First-principles data

Crystal; Symmetry; System; Theory; Residual resistivity [μΩ cm]; Residual resistivity per defect concentration [μΩ cm per % of sites]
Rh; Fm-3m; randomly placed Cu atoms on Rh sites, 5.8 per 100 lattice sites, atoms at rest, averaged over directions; LDA + Kubo-Greenwood on PBEsol geometries; 14.4; 2.5
Mo; Im-3m; random distribution of In on the Mo sublattice, 3.0 per 100 lattice sites, atoms at rest, averaged over directions; PBEsol + Kubo-Greenwood; 21.3; 7.1